{"formula": "gaseous Mn(CO)5⁻", "case": "singlet, anion of: pentacarbonylmanganese", "xc": "ωB97X-D3(BJ)", "shortest Mn-C distance (center to ligand) [Å]": 1.791, "longest Mn-C distance (center to ligand) [Å]": 1.816, "smallest C-Mn-C angle [degrees]": 90, "largest C-Mn-C angle [degrees]": 180}
{"formula": "amorphous ternary oxide containing gallium and zinc in a mole ratio of 5 to 1", "case": "O atom (neighbours Ga at 1.86 Å (which has 4 O), Ga at 1.95 Å (4 O), Ga at 2.02 Å (4 O); 2.91 Å from the defect) at an O vacancy (charge +1; the missing O was bonded to 2 Ga and 1 Zn; nearest metals Ga at 1.8 Å, Ga at 2.1 Å, Zn at 2.4 Å, Ga at 2.8 Å and Ga at 3.2 Å)", "xc": "HSE06 on r2SCAN geometries", "remark": "not checked against measurements; a learned potential made the glass; this form is never the stable one in HSE06", "isotropic ¹⁷O hyperfine coupling [MHz]": -152, "principal ¹⁷O hyperfine value (smallest in size) [MHz]": -143, "principal ¹⁷O hyperfine value (middle in size) [MHz]": -144, "principal ¹⁷O hyperfine value (largest in size) [MHz]": -168}
{"formula": "a-InGaZnO4 cooled at a rate of 270 × 10¹² K/s", "case": "Zn atom (bonded to 3 O; to 4 O without the defect; 2.54 Å from the defect) at interstitial H (charge -1; as a hydroxyl; nearest metals Ga at 2.4 Å, In at 2.5 Å, Zn at 2.5 Å, In at 2.8 Å and In at 2.8 Å)", "xc": "r2SCAN", "remark": "such values missed their lab check; a learned potential made the glass; metals trap two of the electrons, and in HSE06 such forms are almost never as stable as charge +1; includes a lasting rearrangement of the glass", "quadrupole coupling C_Q of ⁶⁷Zn [MHz]": 11.5, "field-gradient asymmetry η": 0.87}
{"formula": "Al3Ti", "sg": "I4/mmm, No. 139", "case": "random distribution of aluminum vacancies, D0₂₂-type, defect concentration 4% on the aluminum sublattice, 3.1 per 100 sites overall", "xc": "r2SCAN on PBEsol geometries", "density of states at the Fermi level [states/(eV atom)]": 0.49}
{"formula": "intermediate in the aqueous oxidation of the Si-Ge bond of SiH(GeH3)F-GeH3 (a cluster model of SiGe) by peracetic acid", "case": "3 further explicit waters, etchant at 1 mol/L, multistep oxidation; at this point: adduct", "xc": "ωB97M-V/SMD//B3LYP-D4", "Si-Ge Wiberg bond order (bond to the leaving group)": 0.92, "intrinsic atomic orbital charge on the central Si [e]": 0.83, "intrinsic atomic orbital charge on the leaving Ge [e]": 0.18, "Si-O Wiberg bond order (new bond)": 0.35}
{"formula": "beta-Ga2O3 (C2/m) containing 3.2×10²¹ tungsten atoms per cubic centimeter in place of 8.33% of its gallium atoms", "case": "neutral dopant in a periodic supercell, site coordinated by 6 O, undoped r2SCAN lattice parameters, Cs site symmetry, without SOC", "xc": "TASK on r2SCAN geometries", "remark": "not checked against measurements", "dopant scattering potential for electrons (rms matrix element times cell volume, between states 0.87 Å⁻¹ apart and 1.74 eV from the band edge) [eV Å³]": 23}
{"formula": "beta-Si3N4", "case": "nitrogen-on-silicon antisite, charge 0, spin 1/2, about C1 symmetry, nucleus: N with 2 Si at 1.64 Å, 2.31 Å from the atom with the most spin", "xc": "r2SCAN on HSE06 geometries", "quadrupole coupling eQVzz/h of ¹⁴N [MHz]": -1.48, "net spin on the atom (in its Voronoi cell) [electrons]": 0.192}
{"formula": "interstitially incorporated N2 molecule in amorphous indium-gallium oxide (In:Ga molar ratio of 1:5)", "case": "EC − EF = 0 eV, reference: N2(g)", "xc": "DD-PBE0", "remark": "a learned potential made the glass; not checked against measurements; without dispersion", "standard deviation over sites beside voids of the formation energy (charge 0) [eV]": 0.36}
{"formula": "aqueous-phase Ge–O bond scission by HF + H3O⁺ in the GeO2 model cluster GeCl(OH)2-OGeH3", "case": "extra explicit H2O: 3, etchant: 1 mol/L, preassociated, mechanism: associative", "xc": "PBE0-D3(BJ)/SMD//B3LYP-D4", "remark": "this method missed its lab check", "Gibbs energy of the reactant complex relative to the separated reactants (25 °C) [kJ/mol]": 19.9, "Gibbs energy of the first transition state relative to the separated reactants (Ge-F forms and H transfer, 25 °C) [kJ/mol]": 41.3, "Gibbs energy of the first intermediate relative to the separated reactants (adduct, 25 °C) [kJ/mol]": 25.3, "Gibbs energy of the second intermediate relative to the separated reactants (adduct, 25 °C) [kJ/mol]": 7.3, "Gibbs energy of the third transition state relative to the separated reactants (Ge-O breaks, 25 °C) [kJ/mol]": 29.1, "Gibbs energy of the product complex relative to the separated reactants (25 °C) [kJ/mol]": 12.8}
{"formula": "Sn5 cluster on W(110)", "case": "minimum-energy configuration found, non-reacted with the surface", "xc": "PBEsol", "remark": "the same calculation in r2SCAN+rVV10 missed its lab check", "binding energy per atom against isolated adatoms (positive if bound) [eV]": 0.16, "energy to detach one atom as an isolated adatom [eV]": 0.10, "energy to split into adsorbed clusters of 3 and 2 atoms [eV]": 0.05}
{"formula": "Si(NH2)F2-NH2 + H3O⁺ acid hydrolysis reaction in water (Si–N cleavage, silicon nitride cluster model)", "case": "3 additional explicit H₂O, etchant at 1 mol L⁻¹, alternative pathway (associative) rather than the lowest found", "xc": "ωB97M-V/C-PCM//B3LYP-D4", "remark": "this method missed its lab check; rough, as a constrained structure stands in for a saddle; ωB97M-V's Si-N barriers are far below those from measured etch rates", "Gibbs energy barrier at 25 °C (largest rise from the reactants or any minimum reached first) [kJ/mol]": 65.4}
{"formula": "4H-SiC", "sg": "P63mc", "case": "F on C's site next to interstitial F, 4H polytype, charge +2, on the C site with 4 Si at 1.89 Å, atom: F with 2 Si at 1.76 to 1.80 Å and 1 F at 2.03 Å, part of the defect", "xc": "r2SCAN", "Bader charge of F (ground state) [e]": -0.94}
{"formula": "the gas-phase dissociation AlH(SMe)⁺ → Al(SMe)⁺ + H", "xc": "ωB97M-V//ωB97X-D3(BJ)", "remark": "not checked against measurements", "dissociation energy at 0 K [eV]": 3.11}
{"formula": "non-crystalline In–Ga–Zn oxide with [In]:[Ga]:[Zn] = 4:2:3", "case": "O atom (neighbours Ga at 1.87 Å (which has 4 O), In at 2.13 Å (4 O), In at 2.16 Å (5 O); 2.76 Å from the defect) at an O vacancy (charge 0; the missing O was bonded to 1 In, 1 Ga and 2 Zn; nearest metals Ga at 1.7 Å, Zn at 1.9 Å, Zn at 2.0 Å, In at 2.9 Å and Ga at 3.2 Å), broadening = 1 eV, energy calibrated to expt. ZnO peak", "xc": "r2SCAN with a full core hole", "remark": "not checked against measurements; a learned potential made the glass", "peak cross-section of the O K-edge absorption (1st of 3 peaks) [Mb]": 0.90, "peak cross-section of the O K-edge absorption (2nd of 3 peaks) [Mb]": 0.64, "peak cross-section of the O K-edge absorption (3rd of 3 peaks) [Mb]": 0.82}
{"formula": "Ru(0001) with adsorbed CH3OH", "xc": "optB88-vdW//rev-vdW-DF2", "remark": "the same calculation in rev-vdW-DF2 missed its lab check on binding energies", "harmonic free energy of adsorption at 10 Pa (200 °C) [eV]": 0.40, "harmonic free energy of adsorption at 10 Pa (300 °C) [eV]": 0.63, "harmonic free energy of adsorption at 10 Pa (400 °C) [eV]": 0.86}
{"formula": "SiO2", "sg": "P3121, No. 152", "case": "trigonal α-quartz lattice, 1D strain along the (0001) plane normal, transverse lattice vectors frozen", "xc": "r2SCAN", "distance between the Si-O neighbours that the load stretches most (at 42.8% tensile strain) [Å]": 1.843}
{"formula": "Sc–Hg pair (neutral atoms, isolated)", "case": "lowest state found, E(AB) − E(A) − E(B)", "xc": "scalar-relativistic CCSD(T)", "remark": "not checked against measurements", "interaction energy (1.8 Å apart) [eV]": 8.991, "interaction energy (2 Å apart) [eV]": 4.643, "interaction energy (2.2 Å apart) [eV]": 2.254, "interaction energy (2.4 Å apart) [eV]": 1.062, "interaction energy (2.6 Å apart) [eV]": 0.446, "interaction energy (2.8 Å apart) [eV]": 0.156}
{"formula": "bare silicon (001) wafer surface, 2×1 reconstructed", "case": "reaction PH3(g) → PH2* + H* (dissociative adsorption; PH2 goes to the Si atom and H to the Sb atom) at the two atoms of one dimer (bare Si and bare Sb), A = 2.36 nm² per surface cell", "xc": "r2SCAN+rVV10", "remark": "this method missed its lab check on barriers", "transition-state energy (relative to the separated reactants) [eV]": 0.22, "reverse barrier [eV]": 0.83}
{"formula": "Si nitride Si-N bond cleavage by HF + H3O⁺ (Si(NH2)3-NHSi(NH2)3 cluster, water as solvent)", "case": "extra explicit H2O: 3, etchant: 1 mol/L, preassociated, mechanism: associative", "xc": "ωB97M-V/SMD//B3LYP-D4", "remark": "this method missed its lab check; probably overstates the barrier, as another protonated group would leave first; ωB97M-V's Si-N barriers are far below those from measured etch rates", "Gibbs energy barrier at 25 °C (largest rise from the reactants or any minimum reached first) [kJ/mol]": 51.2, "log10 of the Eyring rate per bond in s⁻¹ (25 °C, 1 mol/L of preassociated etchant)": 3.8}
{"formula": "non-crystalline In–Ga–Zn oxide with [In]:[Ga]:[Zn] = 1:1:2", "case": "O atom (bonded to 1 In, 1 Ga and 2 Zn; to 1 In, 1 Ga and 1 Zn without the defect; 3.96 Å from the defect) at an O vacancy holding two H (charge +2; as one H on metal and a hydroxyl; the missing O was bonded to 2 In and 2 Zn; nearest metals In at 2.0 Å, Zn at 2.5 Å, In at 2.8 Å, Zn at 3.1 Å and Zn at 3.5 Å)", "xc": "r2SCAN", "remark": "such values missed their lab check; a learned potential made the glass", "quadrupole coupling C_Q of ¹⁷O [MHz]": -2.74, "field-gradient asymmetry η": 0.51}
{"formula": "α-As2Te3", "case": "zinc interstitial defect", "xc": "r2SCAN+rVV10 with HSE06 band edges", "remark": "a lower state may be missing; this method missed its lab check", "highest stable charge [e]": 2, "lowest stable charge [e]": 0.00}
{"formula": "Ti-doped orthorhombic Pbcn HfO2 with 9.38% of cation sites doped", "case": "zero stress, one Hf29Ti3O64 special quasirandom structure (SQS)", "xc": "PBEsol", "remark": "not checked against measurements", "calculated band gap (counting any defect levels) [eV]": 3.57}
{"formula": "TiN", "case": "platinum-on-titanium substitution", "xc": "PBEsol", "remark": "not checked against measurements", "lowest principal value of the elastic dipole (positive if it expands the crystal) [eV]": 10.2, "middle principal value of the elastic dipole (positive if it expands the crystal) [eV]": 10.2, "highest principal value of the elastic dipole (positive if it expands the crystal) [eV]": 15.3}
{"formula": "gas-phase dissociative ionization e⁻ + W(CO)4(NCMe) → W(CO)4⁺ + MeCN + 2 e⁻", "case": "NCMe: acetonitrile", "xc": "PBE0-D3(BJ)//ωB97X-D3(BJ)", "remark": "not checked against measurements", "thermochemical threshold energy at 0 K [eV]": 9.88}